Computed values

Within HSE06 hybrid DFT, Hg1 Se1 Te2 Zn2 in P3m1 is found to have a calculated smallest direct gap of 0.495 eV and a hole mass (harmonic mean over directions) of 0.171 m_e.
Within DFT (PBEsol), Ba1 Cu1 P1 in P6<sub>3</sub>/mmc is found to have a volume of 22.4 Å³/atom.
Ag1 Ba2 in I4/mcm was studied in HSE06 hybrid DFT, where its density of states within about 0.2 eV of the Fermi level equals 0.980 states/eV per atom, its shear modulus (Hill average) equals 6.59 GPa, its Young's modulus (Hill average) equals 17.04 GPa, its elastic constant C11 equals 26.71 GPa, its elastic constant C12 equals 8.95 GPa and its elastic constant C13 equals 6.49 GPa.
Within SevenNet-0 (machine-learned potential), Ca2 S4 Th1 in Cmmm is found to have an elastic Debye temperature of 263.2 K.